- Ta3HfSb4 (R3, No. 146): r2SCAN meta-GGA average DOS within approximately ±0.4 eV of the Fermi level 0.577 states/eV per atom, polycrystalline shear modulus in the Voigt-Reuss-Hill approximation 65.91 GPa, Young's modulus E in the Hill approximation 171.7 GPa, ΔE_mix vs. P213 HfSb and P213 TaSb 2.908 meV per atom, Poisson's ratio (Voigt–Reuss–Hill average) 0.302, longitudinal wave velocity of the polycrystalline aggregate 4.345 km/s
- Zn4Pt5Sc(110) surface (P4/mmm, No. 123), 8.2 Å thick: r2SCAN+SOC (remark: doubtful) average DOS within approximately ±0.2 eV of the Fermi level 0.463 states/eV per atom